First-principles data

compound & space group & method & formation energy [eV/atom] \\
\hline
MgCd3Te4 & P-43m & DFT-LDA & -0.4 \\
W$_3$N$_2$ & R$\bar{3}$c & HSE06 hybrid DFT & 0.0 \\